Computed values

1. methylated amorphous SiO2 (a model of SiOCH), with 2.8 Si-CH3 and 1.4 OH per nm², reaction O-H* + Cu(dmap)2 → O-Cu(dmap)* + Hdmap (Cu(dmap)2 = bis(1-dimethylamino-2-propoxo)copper), 1.45 nm² cell: r2SCAN+rVV10 (remark: this method missed its lab check on barriers; one patch of a glass that a learned potential made; the slab may have a lower form) activation barrier (from the adsorbed state) 0.40 eV, transition-state energy (relative to the separated reactants) -0.99 eV